* amorphous Ga-Zn mixed oxide with a molar Ga-to-Zn ratio of 1:1, Zn atom (bonded to 6 O at 1.92 to 2.48 Å), sample 5, generated by quenching, no defect introduced: HSE06 on r2SCAN geometries (remark: such values missed their lab check; a learned potential made the glass) quadrupole coupling C_Q of ⁶⁷Zn -29.0 MHz
* low-cristobalite SiO₂ (101) facet terminated by single silanols at 4.9/nm², C atom (in a molecule with no bond to the surface; bonded to H, 2 C and Ru; one of 5 alike) of intact adsorbed (2,4-dimethylpentadienyl)(ethylcyclopentadienyl)ruthenium, areal coverage of 0.61 per square nanometer: PBEsol ΔSCF on r2SCAN+rVV10 geometries (remark: not checked against measurements) core-level C 1s binding-energy shift (relative to C bonded to H, 2 C and Ru in gaseous Ru(EtCp)(dmpd), a mean over 5 such atoms) 0.30 eV
* 1T-hafnium disulphide (#164), Ag-for-Hf substitution (AgHf): DD-RSH-CAM (remark: a lower state may be missing) lowest stable charge -3 e
* α-aluminum oxide, C-for-O substitution neighboring a C-for-O substitution (CO–CO), charge -1, spin 1/2, about C1 symmetry, nucleus: Al with 5 O at 1.81 to 2.12 Å and 1 C at 1.99 Å, 1.99 Å from the atom with the most spin: r2SCAN on HSE06 geometries (remark: the isotropic part lacks core polarization) isotropic ²⁷Al hyperfine coupling a 13.9 MHz, axial ²⁷Al hyperfine coupling b (A∥ = a + 2b) 3.09 MHz
* AlH3(N(CH3)3) adsorbed on Al-terminated D023-ZrAl3(110): detailed balance with unit sticking on rev-vdW-DF2 (remark: this method missed its lab check on binding energies; some starts fell apart, so it may be short-lived) log10 of the desorption rate constant in s⁻¹ (200 °C) -0.4, log10 of the desorption rate constant in s⁻¹ (300 °C) 2.7, log10 of the desorption rate constant in s⁻¹ (400 °C) 4.9
* initially bare Cu2O(111), after replacing 7.3 O per nm² by 2 Cl each, 1.24 nm² cell: rev-vdW-DF2//r2SCAN+rVV10 (remark: a rebuilt layer, which a real surface needn't reach) shift of the vacuum level from the unmodified surface (against the potential deep in the slab) 1.20 eV
* OH adsorbed on the clean ZrN(100) surface, molecular adsorption, coverage 0.73 nm⁻²: r2SCAN+rVV10 (remark: the program warned about an electronic state) deformation energy of the surface 0.58 eV, deformation energy of the adsorbate 0.01 eV, interaction energy of the deformed adsorbate and surface -5.25 eV, nonlocal dispersion term of the adsorption energy -0.06 eV, zero-point energy change on adsorption 0.08 eV, highest harmonic wavenumber of the adsorbate 3921 cm-1
* reaction Ru(PhEt)(chd)* → Ru(PhEt)* + chd* on Ru(10-11), PhEt: ethylbenzene, chd: 1,3-cyclohexadiene: rev-vdW-DF2 (remark: this method missed its lab check; only an estimate, as no saddle converged) energy of the transition state relative to the gas-phase reactant 0.38 eV
* third reaction intermediate for HF₂⁻-induced rupture of the Si-O bond in a Si(OSiH₃)F₂-OSiH₃ cluster representing SiO₂, in aqueous solution, 4 further explicit waters, etchant at 1 mol/L, associative path; at this point: adduct: ωB97M-V/SMD//B3LYP-D4 Si-O Wiberg bond order (bond to the leaving group) 0.38, intrinsic atomic orbital charge on the central Si 1.96 e, intrinsic atomic orbital charge on the leaving O -0.85 e
* HfO₂ (hafnia), struck O lattice atom, baddeleyite-type monoclinic cell, a < b < c, β = 99°, recoil atom bonded to 4 Hf, 192-atom supercell at 0 K, PKA direction [-0.2 -0.29 -1], 33° off the direction to a bonded neighbour, impact parameter 0.9 Å to the O atom 2.5 Å ahead, single trajectory, PKA energy 42.8 eV: r2SCAN molecular dynamics kinetic energy of the struck atom (at 2.48 fs) 40.19 eV, kinetic energy of the struck atom (at 3.98 fs) 34.90 eV, kinetic energy of the struck atom (at 5.54 fs) 26.64 eV, kinetic energy of the struck atom (at 8.54 fs) 22.30 eV, kinetic energy of the struck atom (at 12.63 fs) 16.95 eV, kinetic energy of the struck atom (at 18.89 fs) 12.20 eV
* Pd cluster of 4 atoms on the Si(111) surface, each top Si site bearing a single CH₃, lowest-energy structure found, unreacted with the surface: r2SCAN+rVV10 (remark: this method missed its lab check; may include a change of the surface itself; an atom lies within the surface; the lowest form lies wholly beneath the top layer; the flat form isn't level) binding energy per atom against isolated adatoms (positive if bound) 0.32 eV
* wurtzite AlN (P63mc), Mo on Al's site, charge +2, spin 1/2, about Cs symmetry, nucleus: Al with 4 N at 1.86 to 1.94 Å, 3.21 Å from the atom with the most spin, mean of 2 alike: DD-PBE0 on HSE06 geometries quadrupole coupling eQVzz/h of ²⁷Al 6.97 MHz, net spin on the atom (in its Voronoi cell) 0.008 electrons